Computed values

| compound | symmetry | case | functional | remark | work function [eV] |
|---|---|---|---|---|---|
| CaC12 | P6/mmm, #191 | isolated sheet, 3 layers | vdW-DF-C09 | - | 3.78 |
| ScPdIn2(001) surface | Cmcm, #63 | 7.3 Å film | DFT-PBEsol | doubtful: the differences between the cells may be largely numerical noise or rounding | 4.03 |
| Zr2PtGe | P21/m | (010) surface, 7.8 Å film | MS0 | - | 3.80 |
| VCrMnGe(110) surface | F-43m, #216 | 8.1 Å film | DFT-PBEsol | doubtful | 4.68 |
| Mg2Rh3Ge2(10-11) surface | R-3m, #166 | 7.2 Å film | DFT-r2SCAN | - | 4.32 |
| Ta5Mo2 | - | slab cut parallel to the (001) plane, about 14 Å thick ({310} on the underlying cubic axes), with Nb for the outermost Ta | DFT-PBEsol | - | 3.70 |
| Ru4RhPt3(110) surface | P4mm, #99 | 9.5 Å film | HISS | - | 5.32 |
| YCo2Ge2(100) surface | I4/mmm, #139 | 7.8 Å film | r2SCAN+rVV10 | - | 4.40 |
| ZrRuIn | - | slab cut parallel to the (010) plane, about 12 Å thick ({001} on the underlying tetragonal axes) | DFT-HSE06 | - | 3.97 |
| YMnSiN | P4/nmm | (100) surface, 5.4 Å film | DFT-r2SCAN | - | 3.65 |
| Ti4PtZn | - | (101) film, about 9 Å thick, with Hf for the outermost Ti | DFT-r2SCAN | - | 3.18 |
| NiCu6(001) surface | C2/m, #12 | 7.5 Å film | DFT-r2SCAN | - | 4.54 |